Task: estimate the GGA-PBEsol result for Ag8In2Sn in C2/m, monoclinic.
Answer: bulk modulus 100 GPa